At the OFR2 level, Zr3TaSe8 (space group C2/m) shows a theoretical electronic band gap of 0.00 eV.

At the HSE06 level, MgSr2PdO5 (space group Immm) shows a theoretical electronic band gap of 1.47 eV.

According to HSE06, RbCaSbBr6 (space group P-31c) has a theoretical electronic band gap of 4.05 eV.

According to SCAN, Ir7Ga (space group Fm-3m) has a theoretical electronic band gap of 0.00 eV.